{"formula": "amorphous phase of In-Ga-Zn-O with 5:1:6 cation stoichiometry", "case": "O atom (neighbours Ga at 1.85 Å (which has 4 O), Zn at 1.97 Å (4 O), Zn at 2.10 Å (4 O), In at 2.24 Å (6 O); 3.59 Å from the defect) at an O vacancy (charge 0; the missing O was bonded to 2 In and 2 Zn; nearest metals In at 1.8 Å, In at 1.9 Å, Zn at 2.0 Å, Zn at 2.6 Å and Ga at 3.7 Å)", "xc": "r2SCAN ΔSCF", "remark": "not checked against measurements; a learned potential made the glass", "O 1s XPS binding energy shift vs. the mean over O atoms in the defect-free film [eV]": 0.73}
{"formula": "H-covered GaAs(110) at a coverage of 17.7 H atoms/nm², starting from the clean surface", "case": "simulation cell with a 1.35 nm² cross-section parallel to the surface", "xc": "r2SCAN+rVV10", "remark": "a rebuilt layer, which a real surface needn't reach; from a provisional projection", "average ICOHP per intact Ga–As backbond prior to modification, for raised surface Ga coordinated to 2 added H [eV]": -5.55, "ICOHP_avg of retained Ga–As back bonds following the modification step (lifted surface Ga coordinated by 2 introduced H) [eV]": -3.97}
{"formula": "(0001) surface of α-quartz (SiO2) with 9.7 geminal silanol groups per nm²", "case": "S atom (bonded to O and Si of the surface) of reacted atomic S (turned into HOS (with OH from the slab, on Si)), 0.70 nm⁻² coverage", "xc": "r2SCAN ΔSCF on r2SCAN+rVV10 geometries", "remark": "its lab check passed, but had no case like this; other products may be lower", "BE(S 2p3/2) relative to E_vac of the surface prior to adsorption (single-line experimental calibration) [eV]": 169.54}
{"formula": "amorphous InGaZnO4 with 6.9 OH per nm²", "case": "band of the bend of OH bonded to two Zn (mixed with the bend of OH bonded to Ga; the higher in wavenumber of 2 such; one mode per cell) at the reacting site before the step O-H* + O-AlMe2* → (O)2AlMe* + CH4 (earlier: AlMe3 monomer binds at O-H and loses Me as CH4), 1.2 nm² cell", "xc": "GGA-PBEsol", "remark": "not checked against measurements; one small patch, and a learned potential made the glass", "surface-normal component of the infrared intensity per cell [km/mol]": 0.0}
{"formula": "unsupported 6-cation-layer Hf0.5Zr0.5O2 (-111) slab cleaved from the monoclinic P21/c phase", "case": "hafnium and zirconium occupying alternate planes, 2 H2O added to each face of the 44 Å² cell", "xc": "r2SCAN+rVV10", "remark": "this method missed its lab check", "surface energy per unit area (mean of both faces, relative to the crystal and free H2O at 0 K) [J/m²]": 0.34, "binding energy per adsorbed H2O relative to the pristine film (negative for favorable binding) [eV]": -1.499}
{"formula": "5-layer stack of InSe in AbbA BccB CaaC AbbA CaaC stacking", "case": "registry given bottom first, anions in caps", "xc": "optB86b-vdW", "remark": "not checked against measurements; sensitive to the choice of valence shells", "Δz between the facing atomic planes of layers 1 and 2 (bottom layer = 1) [angstrom]": 3.013, "Δz between the facing atomic planes of layers 2 and 3 (bottom layer = 1) [angstrom]": 3.011, "Δz between the facing atomic planes of layers 3 and 4 (bottom layer = 1) [angstrom]": 3.010, "Δz between the facing atomic planes of layers 4 and 5 (bottom layer = 1) [angstrom]": 3.012}
{"formula": "monoclinic ZrO2(-111) hydroxylated to 4.5 bridged OH groups/nm²", "case": "surface Zr atom (bonded to 8 O; 1.9 Å below the adsorbate-free surface's top heavy atom) beside intact adsorbed BF3, 0.75 nm⁻² coverage", "xc": "HSE06 ΔSCF on r2SCAN+rVV10 geometries", "remark": "its lab check passed, but had no case like this; its calibration, in a metal, may not carry over; a bond of the surface opens; less sure for a transition metal in a compound", "BE(Zr 3d5/2) relative to E_vac of the surface prior to adsorption (single-line experimental calibration) [eV]": 186.38}
{"formula": "initially bare TiN(100), then modified (N replaced by 2 O: 5.6 per nm²)", "case": "recoil ejection of TiO from the surface, kick along the outward normal to the group TiO as a whole with ligands that it shared with its neighbours, which has 1 Ti-N, 3 Ti-O and 1 O-Ti bonds to the surface and whose Ti is outermost, 0.71 nm² cell at 0 K, one trajectory after a recoil of 13.4 eV", "xc": "r2SCAN molecular dynamics", "vertical displacement of TiO at 8.54 fs [angstrom]": 0.53, "vertical displacement of TiO at 18.08 fs [angstrom]": 1.05, "vertical displacement of TiO at 28.88 fs [angstrom]": 1.57, "vertical displacement of TiO at 39.78 fs [angstrom]": 2.03, "vertical displacement of TiO at 53.32 fs [angstrom]": 2.52, "vertical displacement of TiO at 69.94 fs [angstrom]": 3.01}
{"formula": "Al3Ru2", "sg": "I4/mmm", "case": "freestanding (001) thin film (t = 1.43 nm), 10 atomic layers thick, terminated on each side by Al 1.26 Å above the next Ru plane before relaxation, current in the [110] direction at 300 K", "xc": "RPBE on rescaled r2SCAN geometries", "remark": "not checked against measurements", "ballistic conductance per unit width for a Fermi level shift of -0.2 eV [G₀/nm]": 10.2, "ballistic conductance per unit width for a Fermi level shift of -0.1 eV [G₀/nm]": 9.41, "ballistic conductance per unit width for a Fermi level shift of +0.1 eV [G₀/nm]": 8.26, "ballistic conductance per unit width for a Fermi level shift of +0.2 eV [G₀/nm]": 7.67}
{"formula": "rutile SnO2", "sg": "P42/mnm", "case": "Re on Sn's site, in its lowest form at each charge", "xc": "r²SCAN", "remark": "the supercell may bias an open shell's anisotropy; not checked against measurements", "sensitivity of the defect formation energy to biaxial tensile strain in the (001) plane, charge state +1, electron chemical potential at the VBM [meV/%]": 80, "formation energy strain slope, uniaxial tension ∥ [100], q = +1, EF − E_VBM = 0 [meV/%]": 16}
{"formula": "aqueous [MoO(C6H5O7)(H2O)2]", "case": "octahedral, doublet, ligand bound by 1 alcohol O and 2 carboxyl O, protonated at carboxyl O; ligand, in any protonation state: citrate", "xc": "ωB97M-V/SMD//B3LYP-D4 with 12 explicit outer waters", "net intrinsic atomic orbital charge of the outer-sphere water molecules [e]": 0.25}
{"formula": "breakup of surface-bound Si3H8 into an adsorbed SiH3SiH2SiH2 fragment and one hydrogen adatom on the scandium/silicon-terminated (010) face of ScSi (c the shortest axis, b the longest)", "xc": "harmonic transition-state theory on rev-vdW-DF2", "remark": "this method missed its lab check on barriers; an adsorbate has partly split; it probably has a faster way to split", "log10(k_rev/s⁻¹) at 300 °C, per site at unit coverages": 9.2}
{"formula": "amorphous oxide of In and Ga in the atomic ratio 1:1", "case": "O atom (neighbours In at 2.05 Å (which has 4 O), In at 2.16 Å (5 O), In at 2.31 Å (6 O), In at 2.35 Å (6 O); 2.18 Å from the defect) at an O vacancy (charge +2; the missing O was bonded to 3 In and 1 Ga; nearest metals In at 2.4 Å, In at 2.4 Å, Ga at 2.5 Å, In at 2.6 Å and Ga at 3.1 Å)", "xc": "r²SCAN", "remark": "not checked against measurements; a learned potential made the glass; includes a lasting rearrangement of the glass; without the cell's charged background, about 0.2 eV higher per unit of positive charge; with the core hole its sign may differ", "initial-state O 1s core-level shift (CLS) from the mean O binding energy in the defect-free film [eV]": 0.37, "O 1s BE shift (initial state only, same atom, defective minus pristine) [eV]": 0.80}
{"formula": "amorphous SiOCN with 11% H (modelled as Si40O40N18C10H14)", "case": "reaction Si-O + H2S → Si-SH + H-O of one molecule with one Si-O bond, at one 1.66 Å bond picked as typical, with the attacked Si bonded to 2 O, 1 N and 1 C, and the leaving O to 2 Si at an angle of 120° to the bond, before the molecule comes", "xc": "r2SCAN+rVV10", "remark": "the glass is a bond-switching model", "q_Bader(attacked Si) [e]": 3.07, "atoms-in-molecules (AIM) net charge of the leaving oxygen [e]": -1.63}
{"formula": "Ge", "case": "substitutional Mo, experimental lattice constant, charge state 0, spin S = 1, near-Td point symmetry", "xc": "DD-PBE0 on HSE06 geometries", "sum of Ge atomic spin populations [electrons]": 0.20, "sum of Mo atomic spin populations [electrons]": 1.80}
{"formula": "antipolar orthorhombic (Pbca) ZrO2 with Ta on 6.25% of the cation sites and N on 3.12% of the anion sites", "case": "stress-free, one quasi-random Zr30Ta2O62N2 cell", "xc": "HSE06 on r2SCAN+rVV10 geometries", "remark": "not checked against measurements", "calculated band gap (counting any defect levels) [eV]": 4.79}